Simulation summary

Mg3Si5As6 (space group R3) / r2SCANh (remark: without LO-TO splitting) / maximum zone-center phonon frequency (no LO-TO splitting) 460 cm-1
Nb₆HfBaK₃Rb₃O₂₁ (space group R3) / r2SCAN (remark: without LO-TO splitting) / maximum zone-center phonon frequency (no LO-TO splitting) 843 cm-1
Ta₃Y₇O₁₈ (space group P1̄) / r2SCANh (remark: without LO-TO splitting) / maximum zone-center phonon frequency (no LO-TO splitting) 874 cm-1
BiTaO4 (space group P-1) / HSE06 (remark: without LO-TO splitting) / maximum zone-center phonon frequency (no LO-TO splitting) 929 cm-1